Q: What does MS-B86bl give for V(Al)^{×} in AlPdPt6 (P4/mmm) (periodic cell with 32 atoms)?
A: The near-Fermi-level density of states (DOS, window half-width ≈ 0.4 eV) is 0.966 states/eV per atom.

Task: estimate the HSE06 result for the (101) Ti6CBi2 surface (I4/mmm) (9.7 Å thick film).
Answer: calculated bandgap 0.00 eV